{"formula": "DyScSb", "sg": "P4/nmm", "xc": "r²SCAN", "ratio of the density of states at the Fermi level to its mean on the emptier side": 0.94, "mean density of states on the emptier side [per eV per atom]": 0.67}